* amorphous InGaZnO4 (cooled at 3 K/ps), In atom (bonded to 4 O at 2.01 to 2.12 Å), defect-free, quenched sample 2: r2SCAN (remark: such values missed their lab check, which had only other elements; a learned potential made the glass) ¹¹⁵In quadrupolar coupling constant C_Q -297 MHz, EFG asymmetry parameter η 0.86